rigid-ion Morse (force field) gives the SrMg₂O₃(0 1 0) surface in No. 71 (4.1 Å film) an E_surf of 0.9 J/m^2. HSE gives the (10-10) surface of Hf2Mn3Ga in P63/mmc (4.2 Å film) (remark: doubtful: it includes the strain energy of another functional's geometry) an E_surf of 0.4 J/m^2. HSE predicts that the LiLuTe₂(112̄0) surface in No. 164 (4.2 Å film) has an E_surf of 0.3 J/m^2. Tersoff (force field) gives the Si₃C(0 0 1) surface in No. 63 (8.3 Å film) an E_surf of 1.3 J/m^2.